First-principles data

We ran PBEsol on substitutional Si on the In site in tetragonal AgInS$_2$ (1 in 8) and found that its substitution energy is 0.80 eV.
When neutral interstitial H in intermetallic Pt$_3$Ag$_5$ in #166 (32-atom cell, Pt-rich) is calculated with vdW-DF2 (remark: doubtful: it includes the strain energy of another functional's geometry), the formation energy is 0.82 eV.
When substitutional P on the S site (site 2 of 4) in In$_3$Ga$_5$Se$_4$S$_4$ in #1 (1 in 8) is calculated with PBE0 (remark: doubtful), the net spin moment of the cell is 0.500 μB and the largest spin moment on one atom is 0.166 μB.
We ran rMS-RPBEl on substitutional Sn on the Al site in intermetallic Hf$_2$PdAl$_3$ in #194 (1 in 18) (remark: doubtful: it includes the strain energy of another functional's geometry) and found that its substitution energy is 0.50 eV.
We ran SCAN+rVV10 on GaBNP in P3m1 and found that its computed widest gap near the Fermi level is 0.751 eV and its computed gap between filled and empty levels is 0.751 eV.
We ran r2SCAN+rVV10 on intermetallic Au$_5$Ag in #123 and found that its density of states within about 0.4 eV of the Fermi level is 0.279 states/eV per atom.
When Cl substituting for B in Cr2B in I4/mcm (1 in 8) is calculated with r2SCAN, the lattice constant a is 5.145 Å, the lattice constant c is 4.304 Å, the mean distance from the doped site to its 10 nearest neighbours is 2.284 Å and the change in volume per atom is 2.816 %.
We ran r2SCAN on neutral antisite Mg on the Si sublattice in a sheet of MgSnSi$_2$O$_6$ (30-atom cell) (remark: doubtful) and found that its electron affinity is 4.31 eV.
When Ti substituting for Sc in ScZrRuIn in P4mm (1 in 8) is calculated with r2SCAN+D3(BJ)-ATM, the substitution energy is 0.73 eV.
We ran PBEsol on a silicon atom occupying a phosphorus lattice site (SiP) in CaTiP2O8 in C2/m, no. 12 (1-in-6 replacement) and found that its net spin moment of the cell is 1 μB and its largest spin moment on one atom is 0.348 μB.
When the (110) facet of LaCoPdP$_2$ (lanthanum cobalt palladium phosphide) in #129 (8.2 Å film) is calculated with TM, the work function is 3.94 eV.
We ran PBEsol on TaNbW$_2$C$_3$ (tantalum niobium tungsten carbide) in #160 and found that its density of states within about 0.4 eV of the Fermi level is 0.438 states/eV per atom.